Simulation summary

PtRhSb2 in Pnnm, No. 58 was studied in r²SCAN, where its net magnetic moment μ equals 0.00 μ_B/atom. Within r²SCAN, Co2O35Sc2Sr15Ti6 in P-1, No. 2 is found to have a net magnetic moment μ of 0.00 μ_B/atom. ZrAu in P4/nmm was studied in LDA, where its net magnetic moment μ equals 0.00 μ_B/atom. Within r²SCAN, F8Ga4H3O4Rb in P1, No. 1 is found to have a net magnetic moment μ of 0.00 μ_B/atom. ordered Sn0.5Ge0.5O2 in P-421m, No. 113 was studied in r²SCAN, where its net magnetic moment μ equals 0.00 μ_B/atom. Within r²SCAN, C2NRe4 in P63/mmc, No. 194 is found to have a net magnetic moment μ of 0.00 μ_B/atom. Br5Cs2In in P4/mmm, No. 123 was studied in r2SCAN+rVV10, where its net magnetic moment μ equals 0.00 μ_B/atom. Ca4SmAsS4 in I4/m was studied in r2SCAN+rVV10 (remark: 4f moments left out), where its net magnetic moment μ equals 0.00 μ_B/atom.